Calculated properties

La2NbO4 in Ama2 by DFT (r2SCAN) => density 6.57 g/cm³, cohesive energy 6.88 eV/atom